α-Al$_2$O$_3$(0001) slab with a fluorinated surface holding 10.2 F per nm², reaction Al(NMe3)* + NMe3(g) → Al(NMe3)2* at a top Al atom (originally bonded to 3 F and 3 O), in a rebuilt form of the surface, 1.37 nm² cell by RPBE//r²SCAN+rVV10 (remark: not checked against measurements; a state may be metastable; the surface has many rebuilt forms, and lower ones may exist) → reaction energy of the ligand's uptake 0.16 eV
fluorinated ($\bar{1}$11) surface of monoclinic ZrO$_2$ with 18.0 F atoms per nm², reaction Zr(CH3)3* + F* + CH4(g) → Zr(CH3)4* + HF(g) at a top Zr atom (originally bonded to 6 F; already out on the surface, 6.4 Å from its lattice site), in a rebuilt form of the surface, 1.33 nm² cell by HSE06-D3(BJ)//r²SCAN+rVV10 (remark: not checked against measurements; the surface has many rebuilt forms, and lower ones may exist; the surface is metastable, as it has a lower form) → reaction energy of the ligand's uptake 2.79 eV
CuBr (110), reaction Cu* + Br* + HCl(g) → CuCl* + HBr(g) at a top Cu atom (originally bonded to 3 Br), 1.78 nm² cell by rev-vdW-DF2//r²SCAN+rVV10 (remark: not checked against measurements; the whole slab distorted, so it may not be the real surface) → reaction energy of the ligand's uptake 0.21 eV
fluorinated bixbyite In2O3(111), with 3.4 F per nm², reaction In(N2H4)* + N2H4(g) → In(N2H4)2* at a top In atom (originally bonded to 3 O and 3 F), 1.78 nm² cell by ωB97M-V//r²SCAN+rVV10 (remark: not checked against measurements; a state may be metastable) → reaction energy of the ligand's uptake 0.35 eV